Cs2SnTe4Zn [I-42m] by PET-MAD-S 1.6 (machine-learned potential) => volume 38.7 Å³ per atom
Au2PRbSe4 [I222] by PBEsol+D3(BJ) => calculated smallest direct gap 1.474 eV
HfNb3O6 [R-3], lanthanum-for-hafnium substitution (La_{Hf}), 1 in 4 by r2SCAN+D3(BJ)-ATM => net spin moment of the cell 1 μB, largest spin moment on one atom 0.120 μB
MnPdTe [R3m], Mg substituting for Mn, 1 in 8 by HSE => net spin moment of the cell 4.991 μB, largest spin moment on one atom 4.536 μB
FeCo3Pd2 [P3m1], (11-20) surface, 5.2 Å film by GGA-PBEsol => work function 4.55 eV
AsAuCa [P6_3mc], (11-20) face, 8.8 Å film by DFT-LDA => ionization energy 4.44 eV
Al2CaZn2 [I4/mmm], (100) face, 4.1 Å film by HSE => work function 3.54 eV
alpha-V2O5 [Pmmn], Pb substituting for V, 1 in 8 by r²SCAN => substitution energy 8.02 eV